Simulation summary

[rev-vdW-DF2] (0001) face of bare cobalt, ordered monolayer of the phosphonic acid C10H6F17O3P (R-PO(OH)2 → RPO3H* + ½ H2, R = 1H,1H,2H,2H-perfluorodecyl), 3.17 molecules/nm², 1 per cell (remark: this kind of calculation missed its lab check; such tilts were far too large): chain tilt with respect to the substrate normal = 43 degrees
[rev-vdW-DF2] (110) face of bare molybdenum, ordered monolayer of the phosphonic acid C7H9O3P (R-PO(OH)2 → RPO3H* + ½ H2, R = benzyl), 3.58 molecules/nm², 1 per cell (remark: this kind of calculation missed its lab check; such tilts were far too large): chain tilt with respect to the substrate normal = 67 degrees
[rev-vdW-DF2] (111) face of bare silver, ordered monolayer of the sulfonic acid C8H18O3S (R-SO3H → RSO3* + ½ H2, R = octyl), 3.47 molecules/nm², 1 per cell (remark: this kind of calculation missed its lab check; such tilts were far too large): chain tilt with respect to the substrate normal = 53 degrees